First-principles data

| formula | space group | case | theory | remark | result |
|---|---|---|---|---|---|
| SrCaAuP | Cm | - | MN15-L | - | calculated band-gap energy 0.58 eV |
| PdNiAuIn2 | P3m1 | (11-20) surface, 8.7 Å film | SCAN+rVV10 | doubtful: it includes the strain energy of another functional's geometry | surface formation energy 1.21 J m-2 |
| SrCa2TeO6 | R-3 | N substituting for O, 1 in 18 | DFT-HSE06 | - | calculated maximum gap around the Fermi energy 2.491 eV; calculated electronic gap between occupied and empty levels 2.491 eV; total spin moment ms of the cell 1 μB; highest spin magnetic moment among all atomic sites 0.705 μB |
| La8N2P4BiSb | Amm2, orthorhombic | - | DFT-HSE06 | - | density of electronic states g(E) within roughly 0.4 eV on either side of the Fermi level 0.122 states/eV per atom |
| Ir3RhCo4Al8 | P4/mmm | - | MACE-MPA-0 (machine-learned potential) | - | volume 12.8 Å³/atom |
| GaLa3O | C2/m, monoclinic | - | DFT-r2SCAN | - | unit-cell parameter a 13.79 Å; b 4.420 Å; c 9.682 Å; density ρ 5.725 g/cm³; mean NN distance 2.618 Å; ∠(a, c) of the conventional cell 98.90 ° |
| KRhTe2 | R3m | - | MVS | - | hole effective mass (harmonic mean over directions) 0.652 m0 |
| Ni6LaSi4 | P-6m2, hexagonal | Ga replacing Si (Ga_Si) (9-fold site), 1 in every 12 substituted | DFT-r2SCAN | - | density of electronic states g(E) within roughly 0.4 eV on either side of the Fermi level 0.541 states/eV per atom |